First-principles data

crystal, case, functional, remark, vertical charge transition level above the VBM of amorphous HfO2 (charge +1 → 0) [eV], relaxation energy after the vertical transition from charge +1 to 0 [eV], vertical charge transition level above the VBM of amorphous HfO2 (charge 0 → +1) [eV], relaxation energy after the vertical transition from charge 0 to +1 [eV], ΔQ between the relaxed geometries of charge states +1 and 0 [amu^½ Å]
an O vacancy near the interface of amorphous HfO2 on amorphous Al2O3, "1.9 Å into the amorphous Al2O3 from interface 2, at a site bonded to 3 Al + 1 Hf", HSE06 hybrid DFT, one site in one model; a metastable level; not converged with the cell's size; this method missed its lab check; includes rebonding, 5.59, 2.51, 1.21, 1.87, 15.3